DFT results

| crystal | case | theory | remark | result |
|---|---|---|---|---|
| Ru(0001)-p(2×2)-O (θ = 1/4, hcp sites) | Br atom (bonded to Si, and to Ru of the surface; one of 3 alike) of intact adsorbed SiBr4, at a coverage of 0.99/nm² | r2SCAN ΔSCF on r2SCAN+rVV10 geometries | not checked against measurements; at best metastable, as a reacted form is lower | core-level Br 3d5/2 binding-energy shift (relative to Br bonded to Si in gaseous SiBr4, after adding the adsorbate-free surface's work function) -2.04 eV; initial-state part of the Br 3d5/2 shift (relative to Br bonded to Si in gaseous SiBr4, after adding the adsorbate-free surface's work function) 0.57 eV; final-state (screening) part of the Br 3d5/2 shift (relative to Br bonded to Si in gaseous SiBr4, after adding the adsorbate-free surface's work function) -2.61 eV |
| amorphous InGaZnO$_4$ with 6.9 OH groups/nm² | Br atom (in Br2HOSn; bonded to Sn; one of 2 alike) of the adsorbed product of the step O-SnBr3* + H2O → O-SnBr2(OH)* + HBr (earlier: SnBr4 binds at O-H and loses Br as HBr), at a coverage of 0.86/nm² | r2SCAN ΔSCF on r2SCAN+rVV10 geometries | not checked against measurements; one small patch, and a learned potential made the glass; the surface is metastable, as it has a lower form; the product may have lower forms | core-level Br 3d5/2 binding-energy shift (relative to Br bonded to Sn in gaseous SnBr4) -2.47 eV; initial-state part of the Br 3d5/2 shift (relative to Br bonded to Sn in gaseous SnBr4) -1.63 eV; final-state (screening) part of the Br 3d5/2 shift (relative to Br bonded to Sn in gaseous SnBr4) -0.84 eV |